Calculated properties

Crystal, Case, Functional, Remark, Enthalpy at 298 K relative to the separated reactants [kJ/mol]
an intermediate of the gas-phase insertion MoO2I2 + SiCl2 → MoO2(SiCl2I)I, "singlet, with both the old and the new bonds", PW6B95-D3(BJ)//ωB97X-D3(BJ), not checked against measurements, -97.0